Relaxed structures from a DFT study of interstitial O near the interface of SiO2 on Si(111)

They can include metastable forms and reference structures, such as a clean host or a free molecule. Learned potentials proposed many of the starting structures, and made any amorphous part.

A periodic cell (H12O171Si364, charge -2), relaxed in HSE06:
547
Lattice="11.5491 13.3358 0 -11.5491 13.3358 0 -0.2515 0.7446 30.4363" pbc="T T T"
Si -0.175 0.293 0.333
Si -1.922 3.569 0.477
Si 7.629 13.536 0.619
Si -2.007 16.953 0.569
Si 0.022 6.895 0.745
Si 3.757 6.938 0.75
Si -1.976 10.249 0.694
Si -5.959 10.335 0.717
Si 1.849 10.274 0.748
Si 5.604 10.337 0.705
Si -3.966 13.534 0.666
Si -0.123 13.613 0.711
Si 0.033 20.249 0.742
Si -1.964 23.597 0.684
Si 1.949 3.458 0.761
Si -7.883 13.712 0.762
Si 3.776 13.73 0.792
Si 1.96 16.79 0.758
Si -5.883 16.92 0.842
Si 5.706 16.924 0.83
Si 3.768 20.273 0.756
Si 1.862 23.67 0.773
Si -3.916 6.848 0.863
Si -3.935 20.19 0.86
Si -0.055 2.419 1.411
Si -3.969 9.164 1.372
Si 7.594 9.166 1.357
Si 1.847 12.524 1.444
Si 9.59 12.49 1.397
Si -3.902 15.797 1.407
Si 7.7 15.796 1.354
Si 1.9 5.722 1.49
Si -1.931 5.754 1.453
Si -0.061 9.133 1.5
Si -7.812 9.156 1.543
Si 3.758 9.156 1.538
Si -5.935 12.548 1.479
Si -2.024 12.469 1.48
Si 5.685 12.538 1.487
Si -9.815 12.565 1.49
Si -0.086 15.84 1.45
Si -1.933 19.142 1.482
Si 1.902 19.059 1.486
Si -0.04 22.486 1.49
Si -5.885 19.144 1.584
Si 5.674 19.144 1.584
Si -7.736 15.817 1.751
Si 3.837 15.842 1.755
Si -0.042 2.476 3.784
Si -1.946 5.785 3.813
Si 1.88 5.776 3.85
Si -0.067 9.137 3.848
Si -3.926 9.152 3.766
Si 7.625 9.162 3.754
Si -9.656 12.478 3.829
Si -5.863 12.494 3.841
Si -1.998 12.474 3.835
Si 1.856 12.496 3.816
Si 5.71 12.498 3.841
Si 9.588 12.485 3.762
Si -3.9 15.802 3.793
Si -0.072 15.826 3.826
Si 7.678 15.802 3.75
Si -1.958 19.137 3.838
Si 1.881 19.111 3.85
Si -0.064 22.482 3.838
Si -7.761 9.149 3.883
Si 3.78 9.152 3.878
Si 5.701 19.148 3.914
Si -5.86 19.156 3.915
Si -7.755 15.813 4.04
Si 3.806 15.82 4.043
Si -3.888 4.684 4.585
Si -0.045 4.673 4.633
Si -5.828 8.048 4.639
Si -2.005 8.023 4.587
Si 1.858 8.012 4.617
Si 5.724 8.059 4.632
Si -3.931 11.364 4.597
Si -0.064 11.371 4.608
Si 3.78 11.388 4.628
Si 7.659 11.379 4.572
Si -1.987 14.701 4.613
Si 9.588 14.698 4.582
Si -3.901 18.031 4.597
Si -0.051 18.031 4.645
Si -2.003 21.378 4.59
Si 1.857 21.352 4.614
Si -0.047 24.717 4.6
Si 3.786 4.712 4.722
Si -7.766 11.374 4.667
Si -9.709 14.678 4.669
Si -5.803 14.695 4.671
Si 1.838 14.699 4.658
Si 5.771 14.704 4.652
Si 3.79 18.053 4.723
Si -3.896 4.698 6.946
Si 7.644 11.364 6.94
Si 9.566 14.698 6.947
Si -0.054 4.697 6.982
Si 3.786 4.71 7.047
Si -5.826 8.046 6.992
Si -1.997 8.031 6.959
Si 1.86 8.025 6.968
Si 5.719 8.052 6.986
Si -7.757 11.366 7.014
Si -3.916 11.359 6.961
Si -0.07 11.369 6.965
Si 3.779 11.378 6.987
Si -9.705 14.693 7.017
Si -5.816 14.692 7.014
Si -1.991 14.701 6.974
Si 1.842 14.694 7.013
Si 5.742 14.696 6.998
Si -3.905 18.04 6.957
Si -0.058 18.037 6.993
Si 3.789 18.046 7.048
Si -1.999 21.374 6.962
Si 1.86 21.36 6.965
Si -0.072 24.704 6.955
Si -1.983 3.584 7.741
Si 1.849 10.249 7.746
Si 1.845 23.584 7.747
Si -0.083 0.242 7.779
Si 1.857 3.585 7.789
Si -3.911 6.916 7.767
Si -0.065 6.925 7.754
Si 3.791 6.94 7.774
Si -5.83 10.262 7.788
Si -1.99 10.254 7.756
Si 5.719 10.276 7.759
Si -7.761 13.594 7.791
Si -3.9 13.572 7.772
Si -0.084 13.58 7.785
Si 3.793 13.601 7.777
Si 7.658 13.575 7.758
Si -5.817 16.926 7.76
Si -1.99 16.927 7.751
Si 1.857 16.923 7.786
Si 5.738 16.927 7.754
Si -3.915 20.261 7.768
Si -0.067 20.267 7.756
Si 3.79 20.276 7.776
Si -1.987 23.596 7.758
Si -1.988 3.595 10.09
Si 1.858 3.592 10.133
Si -3.915 6.925 10.133
Si -0.055 6.931 10.113
Si 3.788 6.93 10.119
Si 1.838 10.242 10.099
Si -5.831 10.262 10.139
Si -1.988 10.261 10.124
Si 5.713 10.27 10.118
Si -3.911 13.574 10.121
Si -0.091 13.579 10.141
Si 3.786 13.6 10.144
Si 7.64 13.575 10.108
Si 11.457 13.578 10.135
Si -5.812 16.928 10.103
Si -1.992 16.934 10.1
Si 1.857 16.926 10.131
Si 5.74 16.927 10.098
Si -3.92 20.265 10.133
Si -0.057 20.267 10.115
Si 3.788 20.265 10.12
Si -1.99 23.598 10.124
Si 1.835 23.575 10.099
Si -7.764 13.597 10.153
Si -0.081 2.478 10.882
Si -1.975 5.82 10.883
Si 1.871 5.815 10.911
Si -0.079 9.138 10.939
Si -7.776 9.154 10.877
Si -3.903 9.155 10.919
Si 3.777 9.156 10.871
Si -9.705 12.456 10.879
Si -5.834 12.48 10.935
Si 1.847 12.458 10.879
Si 5.717 12.484 10.926
Si -7.741 15.847 10.889
Si -3.897 15.798 10.885
Si -0.082 15.816 10.884
Si 3.809 15.849 10.884
Si 7.656 15.797 10.878
Si -5.849 19.139 10.909
Si 1.869 19.15 10.909
Si 5.701 19.138 10.906
Si -1.979 19.161 10.885
Si -3.909 22.497 10.912
Si -0.083 22.475 10.941
Si -2.014 12.472 10.957
Si 9.534 12.474 10.954
Si -0.08 2.482 13.223
Si -1.96 5.827 13.23
Si 3.765 9.153 13.21
Si -9.719 12.441 13.222
Si 1.832 12.442 13.223
Si -3.886 15.795 13.231
Si -0.08 15.82 13.225
Si 7.666 15.794 13.225
Si -7.73 15.876 13.234
Si 3.82 15.877 13.23
Si -1.965 19.166 13.232
Si 3.763 22.487 13.214
Si 1.88 5.814 13.271
Si -0.097 9.13 13.316
Si -3.905 9.161 13.277
Si -5.841 12.485 13.298
Si -2.043 12.482 13.33
Si 5.708 12.487 13.291
Si 9.504 12.484 13.326
Si -5.86 19.128 13.267
Si 1.879 19.149 13.269
Si 5.69 19.128 13.265
Si -3.909 22.5 13.273
Si -0.1 22.465 13.317
Si -9.66 14.704 13.834
Si 1.89 14.705 13.835
Si -3.881 4.692 13.925
Si -5.852 8.041 13.943
Si 5.697 8.042 13.942
Si -3.883 18.029 13.932
Si -0.047 4.697 14.023
Si 1.871 8.034 14.046
Si -7.781 11.357 14.019
Si 3.771 11.358 14.016
Si -5.83 14.737 14.023
Si 5.721 14.739 14.017
Si -0.051 18.037 14.022
Si 1.867 21.368 14.046
Si -2.03 8.009 14.131
Si -0.117 11.368 14.065
Si -1.974 14.72 14.11
Si 9.576 14.72 14.111
Si -2.036 21.347 14.133
Si -0.12 24.705 14.06
Si -3.957 11.351 14.181
Si 7.591 11.353 14.178
Si -7.777 18.062 14.183
Si 3.772 18.062 14.182
Si -9.624 14.679 16.115
Si 1.926 14.681 16.117
Si -3.862 17.995 16.245
Si 7.689 17.995 16.237
Si -5.859 8.041 16.258
Si 5.689 8.041 16.257
Si -0.016 4.706 16.371
Si 1.879 8.038 16.399
Si -7.818 11.346 16.363
Si 3.734 11.345 16.36
Si -0.184 11.36 16.423
Si -5.837 14.748 16.366
Si 5.715 14.751 16.36
Si -0.021 18.047 16.369
Si 1.875 21.372 16.398
Si -0.186 24.698 16.416
Si -2.07 7.945 16.525
Si -1.948 14.744 16.501
Si 9.603 14.745 16.503
Si -2.077 21.283 16.531
Si -4.008 11.33 16.598
Si 7.541 11.333 16.597
Si -7.782 18.07 16.629
Si 3.769 18.072 16.629
Si -7.756 13.586 17.027
Si 3.798 13.586 17.02
Si -4.098 6.791 17.146
Si 1.763 10.277 17.086
Si -11.481 13.621 17.058
Si 0.066 13.622 17.054
Si 1.758 23.612 17.081
Si 1.819 3.44 17.159
Si -1.936 3.683 17.229
Si -0.035 6.923 17.166
Si -3.94 13.641 17.165
Si 7.609 13.643 17.164
Si 1.814 16.784 17.151
Si -5.753 16.98 17.157
Si -1.936 17.017 17.231
Si 5.801 16.983 17.154
Si -4.106 20.125 17.156
Si -0.041 20.263 17.172
Si 3.851 7.057 17.306
Si -5.999 10.158 17.265
Si -2.071 10.163 17.312
Si 5.553 10.157 17.265
Si 3.849 20.395 17.305
Si -2.069 23.504 17.31
H -7.818 13.627 18.507
H 3.743 13.62 18.5
O -11 13.783 18.633
O 0.538 13.791 18.634
O 1.545 2.969 18.733
O -4.632 6.471 18.697
O 1.652 10.314 18.717
O 1.521 16.322 18.726
O -4.653 19.805 18.703
O 1.633 23.646 18.709
O -4.123 13.855 18.788
O 7.422 13.858 18.787
O -5.418 17.219 18.764
O 6.147 17.221 18.758
O -1.827 3.926 18.863
O 4.133 7.456 18.907
O -6.315 9.863 18.877
O 5.241 9.857 18.878
O -1.827 17.254 18.868
O 4.128 20.799 18.905
O -2.035 9.954 18.959
O -2.021 23.307 18.958
Si 0.168 6.83 19.497
Si 1.19 14.961 19.545
Si 0.165 20.169 19.505
Si -10.357 14.95 19.556
Si 6.566 18.519 19.645
Si -4.999 18.515 19.652
Si -7.023 8.748 19.85
H 1.206 5.85 19.886
Si 4.538 8.74 19.852
H 1.211 19.195 19.889
O -1.297 6.287 20.026
O -1.294 19.611 20.038
O 0.606 8.296 20.094
Si 1.614 9.573 20.142
O -3.584 11.681 20.111
O 7.949 11.678 20.103
O 0.594 21.635 20.106
Si 1.598 22.918 20.141
Si -2.023 4.834 20.203
Si -3.545 13.288 20.168
Si 8.014 13.285 20.16
Si -2.033 18.165 20.204
O 9.531 13.774 20.342
O -9.043 14.394 20.308
O 2.529 14.421 20.265
Si -2.665 10.384 20.385
O -2.037 13.804 20.367
Si -2.66 23.732 20.382
O -3.616 4.92 20.46
O 3.141 9.208 20.515
O -3.624 18.256 20.455
O 3.127 22.552 20.509
O 0.1 1.903 20.701
O 0.116 15.233 20.712
O -6.243 18.709 20.681
O 5.311 18.731 20.655
O -6.036 8.522 21.132
O 5.531 8.511 21.131
O -3.58 9.252 21.073
O -3.565 22.585 21.061
O 1.108 10.66 21.21
O 1.095 24.014 21.199
O -1.5 10.716 21.429
O -4.404 13.816 21.387
O 7.186 13.831 21.394
Si -0.923 14.233 21.443
Si 10.617 14.237 21.438
O -1.508 24.081 21.433
O -1.387 4.171 21.505
O 4.751 14.719 21.546
O -1.428 17.492 21.518
O -6.841 14.701 21.594
Si 3.157 14.791 21.699
Si -8.438 14.775 21.752
O -0.171 12.9 21.942
Si -0.125 11.289 22.02
Si -0.128 24.643 22.03
O -0.172 26.255 21.965
Si -4.861 9.176 22.064
Si 6.71 9.167 22.058
O -8.874 16.284 22.15
O 2.702 16.287 22.126
Si -6.375 18.846 22.292
Si 5.177 18.864 22.266
Si -5.549 14.219 22.412
Si 6.024 14.228 22.399
O 1.38 6.872 22.602
O -5.257 10.644 22.615
O 6.309 10.628 22.623
O 9.973 15.135 22.623
O 1.364 20.18 22.622
O -4.94 6.13 22.669
O -1.533 15.122 22.655
O -4.929 19.431 22.684
O 3.918 19.785 22.74
O 3.924 6.445 22.758
O 2.63 13.772 22.848
Si -1.144 3.355 22.869
O -8.979 13.776 22.911
Si -1.127 16.689 22.872
H 0.598 7.262 22.994
O 5.112 17.451 23.039
H 0.632 20.657 23.015
O -6.451 17.448 23.093
O 0.416 16.781 23.232
O 0.391 3.4 23.27
O -5.961 12.989 23.336
O 5.587 12.985 23.296
O -4.961 15.362 23.368
O 6.584 15.364 23.377
O -4.448 21.735 23.447
Si 1.955 3.383 23.544
O -4.491 8.422 23.464
O 0.014 10.829 23.546
Si 1.977 16.725 23.513
O 0.022 24.157 23.542
Si 2.536 6.353 23.615
Si 2.545 19.684 23.616
Si -5.516 11.568 23.913
Si 6.045 11.577 23.901
Si -4.552 6.903 24.02
Si -4.533 20.226 24.019
O -1.909 4.053 24.078
O 2.405 4.82 24.051
Si 5.977 16.639 24.136
O -1.864 17.357 24.123
O 2.443 18.143 24.05
Si -5.572 16.613 24.161
Si 2.254 14.041 24.409
Si -9.314 14.058 24.492
O -3.144 6.359 24.61
O 2.321 15.631 24.648
O -3.131 19.662 24.63
O 0.738 13.596 24.68
O -9.199 15.652 24.682
O -6.74 11.055 24.819
O 4.814 11.065 24.804
O -10.81 13.622 24.839
O -4.332 17.401 24.798
O 7.195 17.44 24.786
O -4.218 11.739 24.878
O 7.33 11.765 24.872
H -1.699 13.092 24.89
O 2.375 7.145 25.024
Si 0.721 10.577 24.965
O 2.297 10.889 24.951
H 9.873 13.125 24.993
O 2.384 20.466 25.029
Si 0.714 23.918 24.971
O 2.291 24.24 24.958
Si -2.921 4.794 25.068
Si -2.914 18.099 25.07
O 5.781 19.949 25.072
O -5.753 19.965 25.068
O 0.594 9.017 25.297
O 4.981 16.221 25.33
O 0.61 22.343 25.276
O -8.226 13.262 25.383
O 3.296 13.255 25.355
O -6.522 16.176 25.383
Si -8.011 11.675 25.607
Si 3.543 11.672 25.591
Si -0.448 13.055 25.643
Si -0.455 26.392 25.801
O 0.002 11.54 26.041
Si 1.474 7.933 26.11
Si 1.477 21.266 26.104
O -0.019 24.833 26.06
Si -4.018 11.979 26.472
Si 7.547 12.015 26.466
O -2.464 4.719 26.594
O -2.458 17.982 26.615
Si -5.817 19.594 26.653
Si 5.724 19.572 26.657
O -4.039 13.547 26.847
O 7.549 13.579 26.833
O -2.613 11.313 26.923
O 8.926 11.296 26.907
Si 5.036 16.562 26.912
O 0.344 7.143 26.975
O -0.595 13.953 26.962
Si -6.484 16.582 26.953
O -5.756 18.033 27.027
O 5.762 18.008 27.039
O 0.341 20.467 26.964
O -4.514 6.984 27.183
O 2.479 8.59 27.195
O -7.792 11.437 27.192
O 3.755 11.457 27.18
O 10.909 13.799 27.183
O -4.498 20.329 27.176
O 2.474 21.908 27.202
O 4.372 6.802 27.292
O -5.194 11.267 27.28
O 6.355 11.315 27.277
O 4.362 20.117 27.298
O -0.715 3.023 27.513
O -7.919 16.674 27.624
O 3.577 16.666 27.579
O 5.771 15.351 27.665
O -5.643 15.459 27.74
O 8.219 15.956 27.735
Si -2.12 3.681 27.834
O -0.923 9.379 27.8
O -10.118 15.348 27.836
O -3.08 15.752 27.802
O -0.628 16.475 27.801
O -0.929 22.697 27.787
Si 7.242 14.731 27.935
O 1.549 15.098 27.948
Si -2.137 17.041 27.898
Si 3.776 8.096 28.028
O -6.653 9.218 28.009
O 4.905 9.241 27.983
Si -6.538 10.824 28.016
Si 5.019 10.848 28.003
Si -4.258 14.688 27.971
Si 3.768 21.41 28.037
O -2.078 7.068 28.109
Si -0.642 7.793 28.092
Si -2.251 10.263 28.097
Si -0.046 14.986 28.06
O -2.074 20.376 28.109
Si -0.641 21.121 28.084
Si -2.246 23.6 28.087
O -3.494 9.229 28.21
O -3.488 22.559 28.215
Si -0.136 1.586 28.279
Si -3.581 7.618 28.298
Si -3.572 20.954 28.301
Si -8.958 16.013 28.679
Si 2.67 15.974 28.709
O -2.234 4.477 29.271
O -2.324 17.753 29.343
O 7.262 14.105 29.42
O 0.016 7.638 29.549
O 3.411 7.732 29.543
O -2.101 11.07 29.483
O -6.476 11.314 29.539
O 5.051 11.323 29.533
O -11.006 13.855 29.531
O -4.225 14.076 29.46
O -0.482 14.415 29.503
O 10.243 15.168 29.527
O 0.012 20.951 29.543
O 3.399 21.035 29.549
O -2.099 24.393 29.473
O 2.015 3.906 29.606
O -8.147 14.938 29.616
O 3.496 14.924 29.632
O 1.971 17.15 29.598
O -4.272 7.254 29.692
H 1.619 10.977 29.693
O -4.259 20.568 29.692
H 1.646 24.326 29.723
H -6.268 17.691 29.797
H 5.258 17.699 29.79
